With RPBE, we obtain for S at the Σ27 (115)[1-10] symmetric tilt grain boundary in fcc Cu (one solute atom per 1.00 nm²) (remark: the same calculation in r2SCAN missed its lab check) a segregation energy from a substitutional site in bulk Cu (negative if bound) (most stable site) of -0.27 eV.